DFT results

Q: What does DFT (PBEsol) give for orthorhombic NiAlGa (space group Amm2) (remark: without LO-TO splitting)?
A: The ω_max(Γ) is 392 cm⁻¹.